{"formula": "Si_2O≡Si dangling bond near the Si(001)/Al2O3 interface", "case": "0.6 Å into the Si from interface 1, the upper (001) face of Si against Al2O3, total charge 0, reaction: Si• + HCl → Si-Cl + H", "xc": "HSE06 hybrid DFT", "remark": "one path at one site in one model; the released atom ends up bonded, not free; the products have a lower arrangement; not checked against measurements", "energy of the final state relative to the neutral dangling bond alone and HCl in the gas [eV]": 0.48}
{"formula": "near-interface Ga dangling bond with three N back-bonds at SiO2 on both polar faces of Al0.25Ga0.75N", "case": "0.6 Å into the Al0.25Ga0.75N from interface 1, the metal face, (0001), of Al0.25Ga0.75N against SiO2, total charge 0, reaction: Ga• + HCl → Ga-Cl + H", "xc": "r2SCAN meta-GGA", "remark": "one path at one site in one model; the released atom ends up bonded, not free; an end point may not be fully relaxed; may include a change elsewhere in the stack; not checked against measurements", "energy of the final state relative to the neutral dangling bond alone and HCl in the gas [eV]": -0.22, "reaction energy from separated reactants to separated products [eV]": 0.76}